## sodium silver gold selenide Na₂AgAuSe₂ (space group P6̄m2)
WC results
formation energy from the elements: -0.55 eV atom⁻¹

## La2InSi (space group Amm2)
DFT (PBEsol) results
V/N: 28.2 Å3/atom

## intermetallic Sc₂CuAl (space group Amm2)
r²SCAN+SOC results
formation energy from the elements: -0.34 eV atom⁻¹

## SnC₂N₂Se₂ (space group P1̄), on the lattice of SnC2N2S2
rVV10 results
calculated electronic band gap: 1.88 eV

## BaPdAgSnGe (space group Imm2)
HSEsol results
average DOS within approximately ±0.2 eV of the Fermi level: 0.409 states/eV per atom

## Mg₂TiGeO₆ (space group C2/m)
LDA+U results
hole eff. mass (directional harmonic avg.): 1.002 m_0

## barium hafnium selenide Ba₂HfSe₄ (space group I4/mmm), +1.5% biaxial strain in the (001) plane
DFT (PBEsol) results
energy relative to the unstrained structure: 4.426 meV/atom
average in-plane normal stress (+ tensile, − compressive): 1.643 GPa

## K2NiF4-type Ca2SiO4 (space group I4/mmm), +1.6% uniaxial strain along [110]
DFT (PBEsol) results
ε_s: 17.2